First-principles data

* bare β-Si3N4(0001), surface N atom (bonded to N and 2 Si; 0.1 Å below the adsorbate-free surface's top heavy atom) beside reacted O3 (split into O (on Si) and O2 (on N and Si)), coverage 0.67 per nm²: r2SCAN on r2SCAN+rVV10 geometries (remark: the surface is metastable, as it has a lower form; other products may be lower; less sure, as electrons probably drifted into a level that the hole pulls down) Q_Bader of N (final state, incl. core-hole charge) -1.02 e